Calculated properties

| compound | space group | case | theory | valence band maximum below the vacuum level [eV] |
|---|---|---|---|---|
| SnGe3O8 | Immm | (010) facet, outermost layer 2 O, subsurface SnGe3O4, from the bulk band edges | r²SCAN | 8.3 |
| SrCa(O2)2 | C2 | (10-1) facet, outermost layer 2 O, subsurface SrCa, from the bulk band edges | r²SCAN | 4.8 |
| dolerophanite (copper(II) oxysulfate) | - | (11-1) facet, outermost layer a half-occupied layer of Cu, subsurface O, O, S and CuO2, from the bulk band edges | r²SCAN | 6.9 |
| La3Os2O10 | C2/m | (001) facet, outermost layer Os, subsurface 2 O, O, O, 2 La, O, O, 2 O, Os and O, from the bulk band edges | r²SCAN | 6.3 |